Calculated properties

At the a tunnelling model on r2SCAN (VASP, unrelaxed) level, phosphorus replacing silicon at site 1 (surrounded by 2 Ge and 2 Si) in atomic layer 4 of sample 1 of an amorphous Ti₀.₆₂(Si,Ge)0.38 contact on Si₀.₅Ge₀.₅ shows a log10 of the contact resistivity in Ω cm² of -9.49.
At the a tunnelling model on HSE06 with spin–orbit coupling level, the C-on-Si defect in atomic layer 4 (site 1, next to 4 Si atoms) of the Si/amorphous Ti₀.₅₀Si₀.₅₀ junction, wide sample 5 shows a log10 of the contact resistivity in Ω cm² of -8.96.
According to a tunnelling model on r2SCAN (our DFT code, unrelaxed), the selenium impurity occupying silicon site 1 in plane 2, surrounded by 4 Si, at an amorphous Ti₀.₅₀Si₀.₅₀ contact on silicon (sample 23) has a log10 of the contact resistivity in Ω cm² of -9.46.
According to a tunnelling model on r2SCAN (our DFT code, on VASP's structure), the B dopant occupying Si site 4 in plane 2 of an amorphous Ti₀.₅₀Si₀.₅₀ contact to Si (1 Ti and 4 Si nearest neighbors, sample 15) has a log10 of the contact resistivity in Ω cm² of -9.20.